According to r2SCAN-D4/SMD//B3LYP-D4, the aqueous cleavage of the Si-Si bond of Si(SiH3)(NH2)(OH)-SiH3 (a cluster model of silicon with nitrogen) by water (3 additional explicit water molecules, pure water, associative mechanism) (remark: this method missed its lab check; the change with temperature is unreliable) has a log10 of the Eyring rate per bond in s⁻¹ (80 °C, in pure water) of 3.0 and a log10 of the Eyring rate per bond in s⁻¹ (160 °C, in pure water) of 3.1.